First-principles data

| Formula | Space group | System | Method | Remark | Result |
|---|---|---|---|---|---|
| formation of AlF₂* and N(CH₃)₂* from Al(N(CH₃)₂)F₂* on the Al₃Ti(110) surface terminated by aluminum | - | - | RPBE//rev-vdW-DF2 | this method puts whole depositions too far uphill | reaction energy (each species adsorbed separately) 0.35 eV |
| reaction CF₂ClI(g) → CF₂Cl(g) + I(g) | - | - | B2GP-PLYP-D3(BJ)//ωB97X-D3(BJ) | not checked against measurements | bond dissociation energy at 0 K 2.00 eV |
| monoclinic ZrO2 | P21/c | Cl on O's site next to Mg on Zr's site, charge +3, at a 3-fold site of O, C1 symmetry, atom: the defect's Cl, with 2 O, 1 Mg and 3 Zr as neighbours | PBEsol at r2SCAN's lattice | - | single-atom (Einstein) wavenumber (stiffest axis, with all other atoms held) 432 cm-1 |
| wurtzite AlN with Yb on 16.7% of the cation sites | - | stress-free, one quasi-random Al40Yb8N48 cell, uniform polarization reversal through the layered hexagonal structure | r2SCAN+rVV10 | not checked against measurements | switching barrier 213.4 meV per formula unit; energy of the reversed state relative to the start, with the dopants left in place 3.5 meV per formula unit; spontaneous polarization (half the charge switched along c) 121.1 μC/cm² |
| the gas-phase reaction NiHI → Ni + HI | - | - | PBE0-D3(BJ) | - | magnitude of the transition state's imaginary frequency 119 cm-1; Ni-H distance in the transition state (breaking bond) 1.639 Å; Ni-I distance in the transition state (breaking bond) 3.314 Å; I-H distance in the transition state (forming bond) 1.775 Å |
| hexagonal La₂O₃ | - | Se substituting for O, on the 1a site with 6 La + 6 O neighbours at a mean 2.94 Å | DD-RSH-CAM | this charge state isn't settled | distance from the Se atom to its nearest neighbour, O (charge +6) 1.67 Å; displacement of the Se atom from the lattice site (charge +6) 0.13 Å; distance from the Se atom to its nearest neighbour, O (charge +2) 1.82 Å; displacement of the Se atom from the lattice site (charge +2) 0.03 Å; distance from the Se atom to its nearest neighbour, La (charge 0) 2.91 Å; displacement of the Se atom from the lattice site (charge 0) 0.00 Å |
| reduced-density amorphous InGaZnO₄ (ρ = 5.24 g cm⁻³) | - | Ga atom (bonded to 4 O; 3.96 Å from the defect) at interstitial H (charge -1; as H on metal; nearest metals In at 1.7 Å, Ga at 3.1 Å, Ga at 3.5 Å, Zn at 3.7 Å and Ga at 3.7 Å) | HSE06 on r2SCAN geometries | such values missed their lab check; a learned potential made the glass; usually not the lowest form at this charge; the sign means little, as η is near 1 | quadrupole coupling C_Q of ⁷¹Ga -15.1 MHz |
| substrate-free HfO₂ film 6 cation layers thick, cut parallel to the (100) plane of the antipolar Pbca crystal | - | indexed on a 10.0 × 5.2 × 5.0 Å cell, with 2 × (O added as a peroxide) on each face per 26 Å² cell | r2SCAN on r2SCAN+rVV10 geometries | not checked against measurements | surface energy (mean of both faces, relative to the crystal and free O2 at 0 K) 2.29 J/m²; energy relative to the bulk monoclinic (P21/c) phase and free O2 at 0 K 671.1 meV per cation; energy of the crystal that it was cut from relative to the bulk monoclinic (P21/c) phase 44.1 meV per cation; energy change from the bare film (per O added as a peroxide, taking up O2, negative if favorable) 0.148 eV; magnitude of the difference between its faces' vacuum levels 1.34 eV |